Computed values

With DFT-PBEsol, we obtain for WS3 in P4/mbm, No. 127 an energy relative to the P6/mmm structure of -79.27 meV/atom.